Computed values

Co₆Fe₄NiPt in Fmm2 by EAM (force field) -> modulus of rigidity (Hill average) 42.84 GPa, polycrystalline Young's modulus (Hill) 118.4 GPa, maximum zone-centre phonon frequency ω_max of the modelled cell 299.9 cm-1, mixing energy relative to Co₃Fe₂Ni and Co₃Fe₂Pt in the Pmm2 structure -3.433 meV atom⁻¹
Ca₃SiN in Pm3̄m by PET-OMat-S (machine-learned potential) -> modulus of rigidity (Hill average) 39.70 GPa, polycrystalline Young's modulus (Hill) 96.01 GPa, single-crystal elastic constant C11 110.3 GPa, single-crystal elastic constant C12 27.37 GPa, single-crystal elastic constant C44 38.58 GPa, Poisson's ratio (Voigt–Reuss–Hill average) 0.209